Computed values

1. C-substituted Si₃Ge (P-4m2, 2.08% of Si atoms replaced, dopant density 7.5×10²⁰ cm⁻³), ordered alloy, periodic array of neutral dopants, site beside 4 Si, at the undoped r2SCAN lattice, a competing form, moved to the site beside 2 Si and 2 Ge, site symmetry mm2: r2SCAN meta-GGA (remark: not checked against measurements) ΔE relative to the most stable form with -42m site symmetry 0.270 eV, average C nearest-neighbor distance 2.063 Å, smallest interatomic separation between C and its nearest neighbors (NN) 2.001 Å, longest C nearest-neighbor bond length 2.126 Å, distance of C from the ideal lattice position 0.04 Å